Calculated properties

PBEsol on r2SCAN geometries gives dissolved La in Ti2N in P42/mnm (rich limits set by the pure elements or spontaneous vacancies, ignoring other compounds) (remark: the same calculation in r2SCAN missed its lab check; this route is in doubt) a Q (V_Ti mechanism, equilibrium, Ti-rich, from the most stable site) of 5.72 eV and a Q (V_Ti mechanism, equilibrium, N-rich, from the most stable site) of 3.51 eV.
optB86b-vdW on r2SCAN geometries predicts that solute Ru atoms in orthorhombic Si2 Ti1 in Cmcm, orthorhombic (chemical potentials bounded by the elemental phases or spontaneous vacancy formation, competing compounds not considered) (remark: the same calculation in r2SCAN missed its lab check; this route is in doubt) has a Q (V_Ti mechanism, equilibrium, Ti-rich, from the most stable site) of 9.60 eV and a Q (V_Ti mechanism, equilibrium, Si-rich, from the most stable site) of 5.36 eV.
RPBE on r2SCAN geometries gives solute Re atoms in orthorhombic Si1 Ti1 in Pnma, orthorhombic (chemical potentials bounded by the elemental phases or spontaneous vacancy formation, competing compounds not considered) (remark: the same calculation in r2SCAN missed its lab check) a Q (V_Ti mechanism, equilibrium, Ti-rich, from the most stable site) of 6.87 eV and a Q (V_Ti mechanism, equilibrium, Si-rich, from the most stable site) of 4.46 eV.